Computed values

Formula; Case; Method; Remark; Ionization potential (IP) [eV]
BiSbTe3; atomically thin sheet, under an in-plane biaxial strain of -0.75%; GGA-PBEsol; -; 5.10
SnGeSe2; sheet; LDA; doubtful; 4.34
GeSb2SeTe3; atomically thin sheet; HSE; doubtful; 4.98
Sb2SSeI2; atomically thin sheet, under an in-plane biaxial strain of +1.5%; HSE06@PBE; -; 6.47
ZrTiSn2S8; sheet, +1.5% biaxial strain in its plane; r²SCAN; -; 6.99
GeSSe; atomically thin sheet, under an in-plane biaxial strain of +1.5%; LDA; doubtful; 6.18
MoSeTe; atomically thin sheet; r²SCAN; doubtful; 4.94
Bi2As2SeS3Te2; sheet; GGA-PBE; doubtful; 5.74
WTe2; sheet, -0.8% biaxial strain in its plane; GGA-PBEsol; -; 4.73
lead(II) selenite; atomically thin sheet, under an in-plane biaxial strain of -1.5%; GGA-PBEsol; -; 5.96
InGaS2; sheet; optB88-vdW; doubtful; 6.77
hafnium(II) bromide; atomically thin sheet; LDA; -; 4.37
La2O2Bi2Se3S; atomically thin sheet; LDA; doubtful; 5.38
Sb2S3; sheet, -1.5% biaxial strain in its plane; GGA-PBEsol; -; 5.32
VReS4; atomically thin sheet, lattice parameters set to WReS4 values; GGA-PBE; -; 5.57
Pb3Ge5S3Se5; atomically thin sheet; r2SCAN+rVV10; doubtful; 5.27
LaYGeI2; atomically thin sheet, under an in-plane biaxial strain of +1.5%; HSE06@PBE; doubtful; 5.04
In3TeSeS; atomically thin sheet; LDA; -; 5.94
germanium(IV) selenide; atomically thin sheet, under an in-plane biaxial strain of +1.6%; GGA-PBE; -; 5.78
Sb3InSe2Te4; atomically thin sheet, -0.75% in-plane uniaxial strain perpendicular to the shortest lattice vector; HSE06@PBE; doubtful; 5.15
ordered GaTe0.25Se0.25S0.5; atomically thin sheet, under an in-plane biaxial strain of +1%; r2SCAN+D3(BJ); doubtful; 5.91
germanium(II) selenide; atomically thin sheet; GGA-PBEsol; -; 4.31
ScGe2SbS5; atomically thin sheet, under an in-plane biaxial strain of +2%; HSE; doubtful; 6.77
PbPS3; sheet; HSE06@PBE; -; 6.46